{"compound": "gas-phase abstraction TiCpCl3 + SiCl3 → TiCpCl2 + SiCl4", "method": "ωB97X-D3(BJ)", "q_Hirshfeld(Ti) in product 1 [e]": 0.36, "d(Si–Cl) of the new bond in the second product [Å]": 2.02, "MBO of the newly formed Si–Cl bond in product 2": 1.25, "q(Si) (Hirshfeld, second product) [e]": 0.34}